| Crystal | System | Functional | Remark | Result |
|---|---|---|---|---|
| dissociation of adsorbed MoO2Cl2 into adsorbed MoO2Cl and Cl on NH-precovered Mo(110) (7.1 NH per nm²) | A = 1.12 nm² | harmonic transition-state theory on r2SCAN+rVV10//rev-vdW-DF2 | the same calculation in rev-vdW-DF2 missed its lab check on clean surfaces' barriers; the layer rearranges into a higher form than its reference, and a lower one may exist; an adsorbed state may be short-lived; it may split as it lands; the layer has a lower arrangement that the search missed; the search may have missed a lower arrangement of the layer; may be too fast, as any rise to the separated fragments isn't counted | decadic logarithm of the forward rate coefficient in s⁻¹ at 200 °C 10.1; decadic logarithm of the forward rate coefficient in s⁻¹ at 300 °C 10.6; decadic logarithm of the forward rate coefficient in s⁻¹ at 400 °C 11.0 |
| reaction Ru(acac)* + H* → Ru* + Hacac* on Ru(10-11) | Hacac: acetylacetone (enol), acac: acetylacetonate | harmonic transition-state theory on RPBE//rev-vdW-DF2 | close to its periodic image, so may depend on the cell's size; the saddle is only one stage's, and another may be higher; DFT didn't follow the whole path | common logarithm of the rate constant of the forward reaction in s⁻¹ per site, at 200 °C and unit coverages -4.8; common logarithm of the rate constant of the forward reaction in s⁻¹ per site, at 300 °C and unit coverages -1.6; common logarithm of the rate constant of the forward reaction in s⁻¹ per site, at 400 °C and unit coverages 0.6; log10 k_b (s⁻¹ per site, unit coverages) at 300 °C 5.5 |